Calculated properties

In experiments on In2O3 (Ia-3), the electronic permittivity is 4.5 and the refractive index is 2.1.
Task: estimate the PBEsol result for rh-indium sesquioxide (remark: doubtful).
Answer: one-third of the trace of the high-frequency dielectric tensor 5.137 and mean long-wavelength refractive index 2.267

Q: What does PBE give for BaSeS in #9 (remark: doubtful)?
A: The one-third of the trace of the high-frequency dielectric tensor is 6.000 and the mean long-wavelength refractive index is 2.450.

Q: What does PBEsol give for sodium thioarsenate in #114?
A: The one-third of the trace of the high-frequency dielectric tensor is 4.761 and the mean long-wavelength refractive index is 2.182.

Task: estimate the PBE result for LiPSe2 in #9 (remark: doubtful).
Answer: one-third of the trace of the high-frequency dielectric tensor 9.019 and mean long-wavelength refractive index 3.003

When HfO2 (phase not stated) is measured, the electronic permittivity is 4 (from refractive index squared) and the refractive index is 1.95 (infrared).
Q: What does PBEsol give for rutile hafnium dioxide?
A: The one-third of the trace of the high-frequency dielectric tensor is 4.723, the mean long-wavelength refractive index is 2.173 and the birefringence Δn (ne − no) is 0.134.

Q: What does PBEsol give for Zn2SSe in #26?
A: The one-third of the trace of the high-frequency dielectric tensor is 6.603 and the mean long-wavelength refractive index is 2.570.

Q: What does PBEsol give for Li2Zn2AsP in #115 (remark: doubtful)?
A: The one-third of the trace of the high-frequency dielectric tensor is 11.11 and the mean long-wavelength refractive index is 3.333.

Experimentally, Lu2O3 (Ia-3) has an electronic permittivity of 4 and a refractive index of 1.91 (ceramic).
Q: What does PBEsol give for lutetium(III) oxide in #167?
A: The one-third of the trace of the high-frequency dielectric tensor is 4.349, the mean long-wavelength refractive index is 2.085 and the birefringence Δn (ne − no) is -0.065.

Q: What does PBE give for Cs3RbPt2Cl12 in #115?
A: The one-third of the trace of the high-frequency dielectric tensor is 2.945 and the mean long-wavelength refractive index is 1.716.

Task: estimate the PBE result for Na4BrCl3 in #221.
Answer: one-third of the trace of the high-frequency dielectric tensor 2.604, mean long-wavelength refractive index 1.614 and birefringence Δn (ne − no) 0.000

Q: What does PBEsol give for KMgSb in #129?
A: The one-third of the trace of the high-frequency dielectric tensor is 7.756 and the mean long-wavelength refractive index is 2.785.

Task: estimate the PBEsol result for Rb2Mg2Br3I3 in #187.
Answer: one-third of the trace of the high-frequency dielectric tensor 3.361, mean long-wavelength refractive index 1.833 and birefringence Δn (ne − no) 0.000

Task: estimate the PBEsol result for LuScSi2O7 in C2.
Answer: one-third of the trace of the high-frequency dielectric tensor 3.469 and mean long-wavelength refractive index 1.863

Q: What does PBE give for TiSnP2N6 in Imm2 (remark: doubtful)?
A: The one-third of the trace of the high-frequency dielectric tensor is 6.239 and the mean long-wavelength refractive index is 2.498.

Q: What does r2SCAN give for thallium tetrafluoroaluminate in #123?
A: The one-third of the trace of the high-frequency dielectric tensor is 2.698, the mean long-wavelength refractive index is 1.643 and the birefringence Δn (ne − no) is -0.105.

Q: What does r2SCAN give for Lu2SO2 in Ima2?
A: The one-third of the trace of the high-frequency dielectric tensor is 4.866 and the mean long-wavelength refractive index is 2.206.